compound  space group  theory  result  measured
Cs4SiSe4  No. 121  DFT (PBE)  mass density 2.82 g/cm^3; cohesive energy 3.05 eV/atom  -
LiFe2F6  No. 3  r2SCAN+U  mass density 3.82 g/cm^3; E_hull (compound itself excluded from the hull) 30 meV atom⁻¹  -
KCr9V6O20  No. 2  r2SCAN+U  mass density 4.83 g/cm^3; E_hull (compound itself excluded from the hull) 82 meV atom⁻¹  -
CoFeF6  No. 2  r2SCAN+U  mass density 3.84 g/cm^3; E_hull (compound itself excluded from the hull) 2 meV atom⁻¹  -
NiZr2N2  I4/mmm  r2SCAN meta-GGA  mass density 5.80 g/cm^3; E_hull (compound itself excluded from the hull) 641 meV atom⁻¹; cohesive energy 6.03 eV/atom; total DOS at the Fermi energy 0.54 per eV per atom  -
Pb2VTcO6  No. 12  r2SCAN+U  mass density 8.96 g/cm^3; E_hull (compound itself excluded from the hull) 47 meV atom⁻¹  -
(AsClF2)(AsCl2F)  No. 1  r2SCAN+rVV10  mass density 2.79 g/cm^3; cohesive energy 3.15 eV/atom  -
LiCo2O4  No. 74  r2SCAN+U  mass density 4.95 g/cm^3  -
NaSbO2(OH)2  No. 30  r2SCAN+rVV10  mass density 4.48 g/cm^3; E_hull (compound itself excluded from the hull) 12 meV atom⁻¹; cohesive energy 4.04 eV/atom  -
KScO2  No. 33  r2SCAN meta-GGA  mass density 2.66 g/cm^3; E_hull (compound itself excluded from the hull) 92 meV atom⁻¹; cohesive energy 5.57 eV/atom  KScO2 (α-NaFeO2 type, R-3m): density 3.46 g/cm³ (powder)
Eu2GdTaO6  No. 14  DFT (PBE)  mass density 8.52 g/cm^3; E_hull (compound itself excluded from the hull) -2 meV atom⁻¹; cohesive energy 6.56 eV/atom  -
Na2TlVSe4  No. 121  r2SCAN+rVV10  mass density 4.98 g/cm^3; cohesive energy 3.47 eV/atom  -
inverse trirutile Cr2MoO6  -  r2SCAN+U  mass density 5.29 g/cm^3  -
AsPH4Cl2  No. 8  r2SCAN+D4  mass density 2.19 g/cm^3; E_hull (compound itself excluded from the hull) 110 meV atom⁻¹  -
LiGeTaO5  C2/c  r2SCAN meta-GGA  mass density 5.64 g/cm^3; E_hull (compound itself excluded from the hull) 8 meV atom⁻¹; cohesive energy 5.97 eV/atom  -
Ca2Rh3Si5  No. 72  r2SCAN meta-GGA  mass density 5.35 g/cm^3; E_hull (compound itself excluded from the hull) 8 meV atom⁻¹; cohesive energy 5.22 eV/atom; total DOS at the Fermi energy 0.31 per eV per atom  -